| Crystal | System | Method | Result |
|---|---|---|---|
| aqueous [In(C5H7NO4)(H2O)3]⁺ | distorted octahedral, singlet, ligand bound by 1 amine N and 2 carboxyl O; ligand, in any protonation state: L-glutamate | ωB97M-V/SMD//B3LYP-D4 with no outer waters | smallest In–O_carboxyl WBI 0.37; highest In–O(carboxyl) Wiberg bond order 0.41; WBI(In–N_amine) 0.36; minimum indium–water Wiberg bond index 0.29; largest In–O(water) Wiberg bond index 0.31 |
| [In(C₆H₅O₇)(OH)(H₂O)₂]⁻(aq) | distorted octahedral, singlet, ligand bound by 1 alcohol OH and 2 carboxyl O, protonated at coordinated alcohol O; ligand, in any protonation state: citrate | ωB97M-V/SMD//B3LYP-D4 with no outer waters | smallest In–O_carboxyl WBI 0.34; highest In–O(carboxyl) Wiberg bond order 0.36; Wiberg bond order from In to the ligand's alcohol OH 0.28; Wiberg index W_In–OH 0.61; indium–water Wiberg bond order (WBO) 0.26 |